Simulation summary

pyrite-type PdN₂ (Pa3̄), electron transport by r2SCAN + SOC (remark: The undoped crystal's own electrons and holes change the coefficient by 10 μV/K or more up to 10²⁰ per cm³ at 300 K, up to 10²¹ at 600 K and up to 10²¹ at 900 K, and the second set's often at heavier doping and lower temperature too. Those values, of which some even have their sign reversed, hang on the gap, and on giving electrons and holes the same relaxation time. r2SCAN usually makes a gap too narrow. HSE06 gives these bands a gap of 0.16 eV) → Seebeck coefficient S at T = 600 K and doping concentration 1e+18 cm⁻³ 9 μV K⁻¹, Seebeck coefficient S at T = 600 K and doping concentration 1e+19 cm⁻³ 6 μV K⁻¹, Seebeck coefficient S at T = 600 K and doping concentration 1e+20 cm⁻³ -22 μV K⁻¹, Seebeck coefficient S at T = 600 K and doping concentration 1e+21 cm⁻³ -73 μV K⁻¹